Q: What does DFT (PBE) give for Li4Fe4P2SbAs (I4mm, no. 107) (remark: doubtful: it includes the strain energy of another functional's geometry)?
A: The mixing energy relative to Li2Fe2PAs and Li2Fe2PSb in the P4mm structure is 6.555 meV per atom.